Simulation summary

formula, symmetry, case, theory, remark, result
amorphous-phase GeO2, -, "one He atom, at one cell's bottleneck, in a ring of 6 Ge and 6 O atoms, centred 2.1 Å from the nearest atom of the undisturbed glass, closest contact He to O 2.43 Å, at the transition state", r2SCAN+rVV10, a learned potential made the glass, q_Bader(He) -0.02 e; Δr_max of the host atoms 0.43 Å; energy cost of deforming the glass 0.07 eV
amorphous SiOₓ with x = 1.75 (modelled as Si40O70), -, "one He atom, at one cell's lowest site, centred 3.08 Å from the nearest atom of the undisturbed glass, closest contact He to O 3.10 Å, at rest", r2SCAN+rVV10, the glass is a bond-switching model, q_Bader(He) -0.01 e; Δr_max of the host atoms 0.03 Å; energy cost of deforming the glass 0.00 eV
vanadium disilicide (VSi2), "P6_222, no. 180", "He trapped at a vacancy of Si, He next to 7 Si and 5 V", r²SCAN, -, He Bader charge -0.12 e; helium atomic volume V from Bader partitioning 5.0 Å³
Mo3Si, Pm-3n, "interstitial He, most stable site, He next to 3 Mo and 2 Si", r²SCAN, -, He Bader charge -0.16 e; helium atomic volume V from Bader partitioning 3.4 Å³
added helium atom in amorphous MoN, -, "in one cell, at the most stable site, with nearby atoms Mo 2.22, N 2.38, N 2.44, N 2.46, N 2.48, Mo 2.56 Å away", r²SCAN, a learned potential made the glass, q_Bader(He) -0.05 e; approximate partial molar volume of helium (per atom) 3.3 Å³; greatest distance moved by a host atom (one of the nitrogen atoms) 0.31 Å
amorphous-phase La2Si2O7, -, "one He atom, at one cell's lowest site, centred 2.43 Å from the nearest atom of the undisturbed glass, closest contact He to O 2.54 Å, at rest", r2SCAN+rVV10, a learned potential made the glass, q_Bader(He) -0.02 e; Δr_max of the host atoms 0.15 Å; energy cost of deforming the glass 0.02 eV
amorphous-phase MgSiO3, -, "one He atom, at one cell's bottleneck, in a ring of 3 Mg, 1 Si and 4 O atoms, centred 2.02 Å from the nearest atom of the undisturbed glass, closest contact He to O 2.15 Å, at the transition state", r2SCAN+rVV10, a learned potential made the glass, q_Bader(He) -0.04 e; Δr_max of the host atoms 0.14 Å; energy cost of deforming the glass 0.09 eV
an extra He atom in amorphous Ta4N5, -, "in one cell, at the most stable site, with nearby atoms N 2.39, N 2.48, N 2.50, N 2.51, N 2.52, Ta 2.57, Ta 2.93, Ta 2.96, Ta 3.08, Ta 3.24 Å away", r²SCAN, a learned potential made the glass, q_Bader(He) -0.05 e; approximate partial molar volume of helium (per atom) 5.0 Å³; greatest distance moved by a host atom (one of the tantalum atoms) 0.67 Å
titanium (Ti), "P6_3/mmc, no. 194", "He hopping between interstitial positions, at the highest saddle for diffusion in three dimensions, He next to 4 Ti", r²SCAN, -, He Bader charge -0.20 e; helium atomic volume V from Bader partitioning 4.8 Å³
ruthenium(IV) oxide (RuO2), "P4_2/mnm, no. 136", "He hopping between interstitial positions, at the highest saddle for diffusion along [001], He next to 4 O and 4 Ru", r²SCAN, "run without spin, though r2SCAN would give the crystal moments", He Bader charge -0.05 e; helium atomic volume V from Bader partitioning 4.2 Å³